Computed values

Sc6Ge2PSe3 [C2/m, monoclinic]; r2SCAN; average volume of scandium atoms by Bader partitioning 11.3 Å3; average volume of germanium atoms by Bader partitioning 30.0 Å3; average volume of phosphorus atoms by Bader partitioning 28.3 Å3; average volume of selenium atoms by Bader partitioning 29.8 Å3
PaGeMoO6 [P-31c, trigonal]; r²SCAN+U; average volume of protactinium atoms by Bader partitioning 15.6 Å3; average volume of germanium atoms by Bader partitioning 6.2 Å3; average volume of molybdenum atoms by Bader partitioning 13.1 Å3; average volume of oxygen atoms by Bader partitioning 12.2 Å3
Sm2O3 [C2/m]; r2SCAN; average volume of samarium atoms by Bader partitioning 15.5 Å3; average volume of oxygen atoms by Bader partitioning 14.6 Å3
Mo5W6Ta [Immm, orthorhombic]; r2SCAN; average volume of tantalum atoms by Bader partitioning 14.2 Å3; average volume of tungsten atoms by Bader partitioning 16.9 Å3; average volume of molybdenum atoms by Bader partitioning 15.1 Å3
ScPd9In2 [P4/mmm]; r2SCAN; average volume of scandium atoms by Bader partitioning 9.8 Å3; average volume of palladium atoms by Bader partitioning 16.8 Å3; average volume of indium atoms by Bader partitioning 14.6 Å3
full-Heusler Co2ScGe; r2SCAN; average volume of scandium atoms by Bader partitioning 9.4 Å3; average volume of cobalt atoms by Bader partitioning 13.5 Å3; average volume of germanium atoms by Bader partitioning 16.2 Å3
La3ScSe6 [Cmc21]; r²SCAN+rVV10; average volume of lanthanum atoms by Bader partitioning 22.2 Å3; average volume of scandium atoms by Bader partitioning 12.8 Å3; average volume of selenium atoms by Bader partitioning 36.7 Å3
AuScSi [Pnma, orthorhombic]; r2SCAN; average volume of scandium atoms by Bader partitioning 11.1 Å3; average volume of gold atoms by Bader partitioning 23.1 Å3; average volume of silicon atoms by Bader partitioning 17.9 Å3
trigonal Mg3As2; r2SCAN; average volume of magnesium atoms by Bader partitioning 6.7 Å3; average volume of arsenic atoms by Bader partitioning 42.9 Å3
Mg3ZnIn2 [Ibam]; r2SCAN; average volume of magnesium atoms by Bader partitioning 8.4 Å3; average volume of zinc atoms by Bader partitioning 21.5 Å3; average volume of indium atoms by Bader partitioning 43.4 Å3
SnIn2Y [I-4m2, tetragonal]; r2SCAN; average volume of yttrium atoms by Bader partitioning 17.3 Å3; average volume of indium atoms by Bader partitioning 26.5 Å3; average volume of tin atoms by Bader partitioning 29.9 Å3
Zn20Cu2Zr [Fd-3m, cubic]; r2SCAN; average volume of zirconium atoms by Bader partitioning 15.2 Å3; average volume of copper atoms by Bader partitioning 12.6 Å3; average volume of zinc atoms by Bader partitioning 14.4 Å3
Zr2MgC [R-3m, rhombohedral]; r2SCAN; average volume of magnesium atoms by Bader partitioning 16.2 Å3; average volume of zirconium atoms by Bader partitioning 21.9 Å3; average volume of carbon atoms by Bader partitioning 15.5 Å3
Y2Cu3Zn4Al [P-4m2]; r2SCAN; average volume of yttrium atoms by Bader partitioning 16.0 Å3; average volume of copper atoms by Bader partitioning 17.6 Å3; average volume of zinc atoms by Bader partitioning 18.2 Å3; average volume of aluminum atoms by Bader partitioning 12.1 Å3
Nb6Ta3Ti [P21/m, monoclinic]; r2SCAN; average volume of titanium atoms by Bader partitioning 12.3 Å3; average volume of tantalum atoms by Bader partitioning 19.1 Å3; average volume of niobium atoms by Bader partitioning 18.3 Å3
Y8P4S3 [C2/m]; r2SCAN; average volume of yttrium atoms by Bader partitioning 17.9 Å3; average volume of phosphorus atoms by Bader partitioning 30.6 Å3; average volume of sulfur atoms by Bader partitioning 28.0 Å3
AgIr2Y3 [P4/mmm, tetragonal]; r2SCAN; average volume of yttrium atoms by Bader partitioning 14.8 Å3; average volume of iridium atoms by Bader partitioning 27.7 Å3; average volume of silver atoms by Bader partitioning 27.8 Å3
La4AsTeSe2 [P2/m, monoclinic]; r²SCAN+rVV10; average volume of lanthanum atoms by Bader partitioning 23.7 Å3; average volume of arsenic atoms by Bader partitioning 35.6 Å3; average volume of tellurium atoms by Bader partitioning 40.6 Å3; average volume of selenium atoms by Bader partitioning 33.8 Å3
MnK2Cl4F2 [C2/m, monoclinic]; r²SCAN+U; average volume of potassium atoms by Bader partitioning 20.8 Å3; average volume of manganese atoms by Bader partitioning 7.6 Å3; average volume of chlorine atoms by Bader partitioning 30.3 Å3; average volume of fluorine atoms by Bader partitioning 16.9 Å3
Pd2PaKSb2 [P-3m1, trigonal]; r²SCAN+rVV10; average volume of potassium atoms by Bader partitioning 22.1 Å3; average volume of protactinium atoms by Bader partitioning 21.1 Å3; average volume of palladium atoms by Bader partitioning 23.8 Å3; average volume of antimony atoms by Bader partitioning 32.9 Å3
RuAs4 [P-1]; r2SCAN; average volume of ruthenium atoms by Bader partitioning 17.1 Å3; average volume of arsenic atoms by Bader partitioning 19.5 Å3
Rh4Pt4Sb [I4/mmm]; r2SCAN; average volume of rhodium atoms by Bader partitioning 14.1 Å3; average volume of platinum atoms by Bader partitioning 16.1 Å3; average volume of antimony atoms by Bader partitioning 14.2 Å3
FeHf4P [P4/mcc, tetragonal]; r2SCAN; average volume of hafnium atoms by Bader partitioning 17.5 Å3; average volume of iron atoms by Bader partitioning 18.5 Å3; average volume of phosphorus atoms by Bader partitioning 19.6 Å3
Pd3RhTe8 [C2/m]; r²SCAN+rVV10; average volume of palladium atoms by Bader partitioning 18.3 Å3; average volume of rhodium atoms by Bader partitioning 17.7 Å3; average volume of tellurium atoms by Bader partitioning 27.6 Å3